Calculated properties

crystal  system  theory  remark  result
breaking of the Al-O bond by HBr(aq) in aluminum silicate modeled as the cluster Al(OH)$_2$(H$_2$O)-OSi(OH)$_3$  1 M pre-complexed etchant, +3 explicit H2O, new metal-ligand bond forms first  r²SCAN-D4/SMD//B3LYP-D4  this method missed its lab check; the change with temperature is unreliable; the metal has fewer neighbors than in many solids, so may react far more easily than its film; the metal may hold too few waters; ωB97M-V's barriers on metals are below measured ones; forms with a further bridge, which can be much lower, were left out  log10 of the Eyring rate per bond in s⁻¹ (80 °C, 1 mol/L of preassociated etchant) 4.0
m-HfO$_2$  S substituting for O, 3-coordinate O site, mean O–Hf bond length 2.08 Å, spin-only moments 1 μB (charge +3) and 0 μB (charge +2)  r²SCAN  it has rearranged away from the named sites; one charge is never the lowest (negative U); such values missed their lab check  effective phonon energy (charge +3, along the +3/+2 configuration coordinate) 37 meV; relaxation energy (charge +2, from the geometry of charge +3) 1.21 eV; Huang Rhys factor (charge +2, from the geometry of charge +3) 37; effective phonon energy (charge +2, along the +3/+2 configuration coordinate) 28 meV; emission width at 0 K (electron capture at charge +3) 0.40 eV